{"formula": "orthorhombic Ga2AlNP2", "sg": "Imm2", "case": "biaxially strained by -1% in the (001) plane", "xc": "PBEsol", "volume per atom [Å³/atom]": 16.4}
{"formula": "tetragonal MgIn2GeN4", "sg": "I-42m", "xc": "r²SCAN", "volume per atom [Å³/atom]": 13.6}
{"formula": "tetragonal RbMg4P2As", "sg": "P4/mmm", "case": "+1.2% [100] uniaxial strain", "xc": "LDA", "volume per atom [Å³/atom]": 23.8}
{"formula": "RbSrSb", "sg": "P4/nmm", "xc": "HSE06", "volume per atom [Å³/atom]": 46.2}
{"formula": "tetragonal CdZn3S4", "sg": "P-4m2", "xc": "LDA", "volume per atom [Å³/atom]": 19.8}
{"formula": "rhombohedral Ga5N2As3", "sg": "R3m", "xc": "r²SCAN", "volume per atom [Å³/atom]": 17.9}
{"formula": "trigonal CoNiCuAl2", "sg": "P3m1", "xc": "AM05", "volume per atom [Å³/atom]": 12.9}
{"formula": "cubic HfRhP", "sg": "F-43m", "xc": "PBEsol", "volume per atom [Å³/atom]": 17.1}
{"formula": "hexagonal La2AgCuSi2", "sg": "P-6m2", "xc": "r²SCAN", "volume per atom [Å³/atom]": 22.7}
{"formula": "tetragonal Ag2ZnPbTe4", "sg": "I-42m", "case": "external pressure of 4 GPa", "xc": "PBEsol", "volume per atom [Å³/atom]": 29.7}
{"formula": "orthorhombic CdHgTe2", "sg": "Pmn2_1", "case": "external pressure of 1 GPa", "xc": "HISS", "volume per atom [Å³/atom]": 33.9}
{"formula": "LaPt2Ag2", "sg": "Fmmm", "xc": "PBEsol", "volume per atom [Å³/atom]": 20.2}